WC predicts that beta-Sn (I41/amd) has a DOS near E_F (about ±0.2 eV) of 0.484 states/eV per atom and a ⟨v_F⟩ of 12.47 10⁵ m/s.

GGA-PBEsol gives LaZr2Ni intermetallic (P4/mmm, No. 123) a DOS near E_F (about ±0.2 eV) of 1.175 states/eV per atom, a ⟨v_F⟩ of 2.668 10⁵ m/s, a polycrystalline shear modulus in the Voigt-Reuss-Hill approximation of 29.65 GPa, an E_VRH of 79.04 GPa, an elastic constant C11 of 130.9 GPa and an elastic constant C12 of 64.92 GPa.

N12 gives ScAuCu (Cmcm) (on the lattice of ScNiCu) a DOS near E_F (about ±0.2 eV) of 0.533 states/eV per atom.

DFT-LDA gives V2WTi2 (R-3m) a DOS near E_F (about ±0.2 eV) of 1.520 states/eV per atom.

rev-vdW-DF2 gives Hf2SnS4TeSe (Cm, No. 8) (+3.38% shear strain between [100] and [010]) a DOS near E_F (about ±0.2 eV) of 0.237 states/eV per atom, a strain energy E_s of 0.957 meV atom⁻¹ and a shear stress component of 0.357 GPa.

r2SCAN-L predicts that MgZrNi2 intermetallic (Fm-3m, No. 225) has a DOS near E_F (about ±0.2 eV) of 0.726 states/eV per atom and a ⟨v_F⟩ of 4.550 10⁵ m/s.

r2SCAN+rVV10 gives VFeRhPt (Pmmm) (+0.5% uniaxial strain along [001]) (remark: doubtful) a DOS near E_F (about ±0.2 eV) of 0.502 states/eV per atom, a ⟨v_F⟩ of 3.936 10⁵ m/s, a spin polarisation in the vicinity of the Fermi level of -75.67 % and a maximum local spin moment of 3.151 μ_B.

GGA-PBEsol gives HfRh2Zn intermetallic (Fm-3m, No. 225) (on the lattice of HfAu2Zn) a DOS near E_F (about ±0.2 eV) of 0.333 states/eV per atom, a ⟨v_F⟩ of 3.805 10⁵ m/s, an unscreened plasma energy averaged over polarisation directions of 2.906 eV and a ρ × λ (directional average) of 28.33 10⁻¹⁶ Ω m².

BEEF-vdW predicts that Pd2InAl intermetallic (Fm-3m, No. 225) has a DOS near E_F (about ±0.2 eV) of 0.319 states/eV per atom, a ⟨v_F⟩ of 10.75 10⁵ m/s, an unscreened plasma energy averaged over polarisation directions of 8.016 eV and a ρ × λ (directional average) of 8.563 10⁻¹⁶ Ω m².

r2SCAN meta-GGA predicts that VAl intermetallic (P2_1/m, No. 11) has a DOS near E_F (about ±0.2 eV) of 0.601 states/eV per atom, a ⟨v_F⟩ of 3.036 10⁵ m/s, a polycrystalline shear modulus in the Voigt-Reuss-Hill approximation of 83.67 GPa, an E_VRH of 212.3 GPa, a ν_VRH of 0.269 and a longitudinal sound speed in the polycrystalline material of 7.582 km/s.

DFT-LDA gives tungsten monohydride (P6_3/mmc, No. 194) (-1.5% biaxial strain in the (0001) plane) a DOS near E_F (about ±0.2 eV) of 0.335 states/eV per atom, a ⟨v_F⟩ of 4.907 10⁵ m/s, a strain energy E_s of 7.395 meV atom⁻¹ and a mean biaxial stress (tension positive) of -9.312 GPa.

HSE06 hybrid DFT gives calcium palladium telluride (CaPdTe) (P-6m2, No. 187) (on the lattice of SrPdTe) a DOS near E_F (about ±0.2 eV) of 0.143 states/eV per atom.